CsCuS4 (P212121), Sb substituting for S (next to 1 Cu and 1 S), 1 in 32 by SOGGA => calculated width of the largest electronic gap close to EF 0.781 eV, calculated E_gap (HOMO-LUMO) 0.393 eV
Ga3Al2P4Sb (Imm2, #44) by LDA (remark: doubtful) => orientationally averaged effective hole mass (harmonic average) 0.372 mₑ
A15 Ti3Ir by PBEsol => density of states N(E) averaged over approximately EF ± 0.4 eV 1.303 states/eV per atom
La6In2GaGe (F222, #22) by HSE06 => density of states N(E) averaged over approximately EF ± 0.4 eV 0.620 states/eV per atom
Ir (I4/mmm, #139) by r2SCAN-L => density of states N(E) averaged over approximately EF ± 0.4 eV 0.989 states/eV per atom
(101)-oriented MoSi2-type Au2Al surface (I4/mmm, #139), 12.4 Å thick layer by HSE06 => calculated bandgap 0.0 eV [experiment: bulk Au2Al (phase not stated): band gap = 0 eV (metallic, no gap)]
MgSc2Ni (P4/mmm, #123), neutral H in an interstitial position, 32 atoms per supercell by r2SCAN => density of states N(E) averaged over approximately EF ± 0.4 eV 0.672 states/eV per atom
Zr2AgIn (P4/mmm, #123) by PET-MAD-S 1.6 (machine-learned potential) => volume per atom 21 Å^3/atom
Ni4ZnO5 (C2/m, #12), neutral antisite Zn on the Ni sublattice (site 1 of 2), 30 atoms per supercell by PBEsol+DMFT (remark: not the ground state) => highest long-lived on-site d-electron moment in the paramagnetic (PM) phase 1.887 Bohr magnetons, largest instantaneous d-shell magnetic moment 1.915 Bohr magnetons
HoCsSe2 (R-3m, #166) by HSE06 => calculated bandgap 2.5 eV
Nb3Rh (Fm-3m), (110) surface, 9.0 Å film by r2SCAN+SOC => density of states N(E) averaged over approximately EF ± 0.2 eV 0.828 states/eV per atom
CsCuAs (C2/m), (010) surface, 6.2 Å film by N12 (remark: doubtful: it includes the strain energy of another functional's geometry) => surface formation energy 0.4 J m-2